HfTi4Ir5 in P4/mmm was studied in r²SCAN, where its reflectance at 450 nm equals 54 %, its reflectance at 550 nm equals 56 %, its reflectance at 633 nm equals 53 % and its reflectance at 650 nm equals 52 %.
Within r²SCAN, Hf3Pd2Si4 in C2/m is found to have a reflectance at 450 nm of 48 %, a reflectance at 550 nm of 50 %, a reflectance at 633 nm of 52 % and a reflectance at 650 nm of 53 %.
ScTi3Ni4 in R-3m was studied in r²SCAN, where its reflectance at 450 nm equals 47 %, its reflectance at 550 nm equals 44 %, its reflectance at 633 nm equals 44 % and its reflectance at 650 nm equals 46 %.
La3Au2Zn3 in Cmcm was studied in r²SCAN, where its reflectance at 450 nm equals 50 %, its reflectance at 550 nm equals 59 %, its reflectance at 633 nm equals 65 % and its reflectance at 650 nm equals 66 %.
Within r²SCAN, Zn3Ga3Al in R-3 is found to have a reflectance at 450 nm of 90 %, a reflectance at 550 nm of 89 %, a reflectance at 633 nm of 88 % and a reflectance at 650 nm of 88 %.
Within r²SCAN, VNi5Zn2 in I4/mmm is found to have a reflectance at 450 nm of 68 %, a reflectance at 550 nm of 70 %, a reflectance at 633 nm of 68 % and a reflectance at 650 nm of 68 %.
Within r²SCAN, Pt12AgZn3 in P4/mmm is found to have a reflectance at 450 nm of 61 %, a reflectance at 550 nm of 68 %, a reflectance at 633 nm of 69 % and a reflectance at 650 nm of 69 %.
Within r²SCAN, Sc3Ru2PdIn3 in P-62m is found to have a reflectance at 450 nm of 52 %, a reflectance at 550 nm of 49 %, a reflectance at 633 nm of 50 % and a reflectance at 650 nm of 50 %.